{"formula": "Ruddlesden-Popper Sr2TiO4", "case": "at 4 GPa", "xc": "DFT-PBEsol", "orientationally averaged effective hole mass (harmonic average) [m_e]": 1.416}